First-principles data

With HSE06, we obtain for NaErP₂S₆ (space group No. 2) (remark: 4f levels left out) a theoretical VBM–CBM gap of 3.57 eV.
Calculations on Al₇BN₈ (space group No. 8) (start: r²SCAN) with GW (G0W0 from r2SCAN) yield a theoretical VBM–CBM gap of 5.83 eV.
With r2SCAN, we obtain for Mg₂CdZn₂S₅ (space group No. 8) a theoretical VBM–CBM gap of 2.75 eV.
Calculations on NaNd₃GeS₇ (space group No. 173) with HSE06 (remark: 4f levels left out) yield a theoretical VBM–CBM gap of 2.90 eV.
With HSE06, we obtain for Zr₄Sn₂CN (space group No. 51) a theoretical VBM–CBM gap of 0.00 eV.
Calculations on BaLa2PtO5 (space group P4/mbm) with r2SCAN yield a theoretical VBM–CBM gap of 2.71 eV.
With HSE06, we obtain for Nb₃TeBr₃Cl₄ (space group No. 156) a theoretical VBM–CBM gap of 1.59 eV.
With HSE06, we obtain for Sr2GaBr (space group Cmcm) a theoretical VBM–CBM gap of 0.00 eV.